First-principles data

AgInS (space group No. 46) was studied in vdW-DF-cx, where its theoretical VBM–CBM gap equals 0.00 eV.